DFT results

According to r2SCAN+rVV10, ordered RbMgBr₀.₅Cl₂.₅ (P4/mmm) has a net moment of 0.00 μB/atom. At the r²SCAN level, Hf₄N₉RbTa₂ (Cmmm) shows an energy of formation of -1.41 eV/atom. At the r²SCAN level, the (101̄1) surface plane of Na₃S₁₆Sc₈Zr₃ (P6₃/mmc) (remark: perhaps lowered by a distortion) shows a surface energy of 0.80 J/m2. According to HSE06, K₂N₂O₅ (P1̄) has a calculated least direct gap of 4.49 eV. At the HSE06 level, Ba₁₆CuO₄₈Sr₇U₈ (P1̄) shows a volume of 17.0 Å³/atom. At the r²SCAN level, the (1 1 1) surface plane of Al₂As₁₆In₁₂LiMgMn (Fmm2) (remark: on the MgIn2AlAs4 side of (111), O next to Al, H to As) shows a barrier to splitting adsorbed H2O in r2SCAN of 0.60 eV, a transition-state energy for splitting H2O in r2SCAN of -0.55 eV and an energy of H2O's fragments side by side in r2SCAN of -1.28 eV. According to r²SCAN, η-carbide-type Co₃Mo₃N has a largest atomic moment of 1.96 μB, a magnetisation of 0.84 T, a size of the spin polarisation at Fermi level of 49 % and a lead of parallel spins over the best other order of 83.8 meV per magnetic atom. At the r²SCAN level, CHfRu₃ (Pm3̄m) shows an energy of formation of -0.40 eV/atom. According to r²SCAN, VZn (Cmme) (spin polarisation off) has an energy of formation of -0.01 eV/atom. According to r2SCAN+rVV10, Ga₃Na₃Se₈Si (P422) has a density of 4.23 g/cm³, an energy above competing phases of 4 meV/atom and a cohesive energy of 3.51 eV/atom. At the RPBE level, the (100) surface of CoTeS (Pca21) (slab: large) shows an adsorption energy of COOH by RPBE of -0.05 eV, an adsorption energy of HCOO by RPBE of -0.36 eV and an adsorption energy of COOH less that of HCOO by RPBE of 0.31 eV. At the r²SCAN level, D03 Ta₃W shows a shear modulus of 74 GPa and a Young's modulus of 200 GPa. At the r²SCAN level, the (10-12) surface of BaZrGe3O9 (P-6c2) shows a surface energy of 1.21 J/m2. At the PBEsol level, the (0 0 1) surface plane of Ir₂LaSi₂ (I4/mmm) (another cut of the same face) shows a work function of 2.44 eV. At the r2SCAN+rVV10 level, SrCuN (P4/mmm) shows an energy of formation of -0.49 eV/atom. According to r²SCAN, Co3IrPt4 (P-3m1) has a shear modulus of 70 GPa and a Young's modulus of 191 GPa. At the r²SCAN level, K2Ti2O5 (Pbam) shows a mean surface energy of the equilibrium shape of 0.49 J/m², a share of the equilibrium shape on its main form of face of 52 %, a flatness of the equilibrium shape of 1.29, an elongation of the equilibrium shape of 1, a sphericity of the equilibrium shape of 0.86 and a formation energy of a 5 nm particle of -2.802 eV per atom. At the r²SCAN level, KTaN2 (I-42d) shows a bulk modulus of 59 GPa. As measured, CaGeO3 (Pnma) has a shear modulus of 109 GPa (perovskite, isotropic aggregate value). According to r²SCAN, CaGeO₃ perovskite (Pnma) has a shear modulus of 116 GPa and a Young's modulus of 292 GPa. According to r²SCAN, InTa2S4 (Pmm2) has a net moment of 0.00 μB/atom. According to r²SCAN, B₉Pt₂Ti₄ (P3m1) (spin polarisation off) has an energy of formation of -0.87 eV/atom. According to r²SCAN, C₁₂Hf₅Nb₁₃Sn₈ (P2/m) (spin polarisation off) has a volume of 15.2 Å³/atom. At the r2SCAN+rVV10 level, Ta2CS2 (P3m1) shows a net moment of 0.00 μB/atom. According to the study of a defect (r2SCAN, against HSE06's band edges), the Cuᵢ defect in n = 3 Ruddlesden-Popper Ca₄O₁₀Ti₃ has a defect's formation energy in mid-gap, under the growth that favours it of 1.61 eV and a mid-gap cost of interstitial Cu from its element of 1.61 eV. According to r2SCAN+rVV10, As₄GeSe₈ (F4̄3m) has an energy of formation of -0.13 eV/atom. At the PBEsol level, Co₃Ga₄Ir₂Zn₂ (P3̄m1) shows a shear modulus of 47 GPa and a Young's modulus of 129 GPa. According to r2SCAN+D4, 1T-Te₂Zr (P3̄m1) has a shear modulus of 18 GPa and a Young's modulus of 43 GPa. At the r²SCAN level, the (1 1 1) surface plane of AlO₉V₃ (C2/c) (remark: may be polar) shows a surface energy of 0.71 J/m2. Measurements on La2O5Si (P21/c) find an optical gap of 4.94 eV (undoped, indirect Tauc plot, diffuse reflectance). At the HSE06 level, La₂O₅Si (P2₁/c) shows a calculated band gap of 6.23 eV. According to r²SCAN, the (1 1 0) surface plane of zinc-blende BP has a surface energy of 2.08 J/m2. According to r²SCAN, Cs5Ge3 (P-4b2) has a density of 2.76 g/cm³, an energy above competing phases of 40 meV/atom, a cohesive energy of 2.08 eV/atom and a states at Fermi level of 0.26 per eV per atom. At the r²SCAN level, Hf₂N₁₀Ti₇V (Pm) shows a largest atomic moment of 1.54 μB, a magnetisation of 0.00 T, a size of the spin polarisation at Fermi level of 0.00 % and a lead of parallel spins over the best other order of -64 meV per magnetic atom.